| formula | space group | system | functional | result |
|---|---|---|---|---|
| ZrSBr | Pmmn | wavelength: 633, thickness: 10 | PBE | least plasma energy over polarisations 0.09 eV; width of the clear window above the lowest plasmon 0.33 eV; reflectance at 633 nm 34 %; plasmonic quality −ε1/ε2 at 633 nm 0.00; lightness L* 53; redness a* 13 |
| RbNa2Nb3O9 | Amm2 | - | r2SCAN+rVV10 | net magnetic moment 0.0 μB per atom |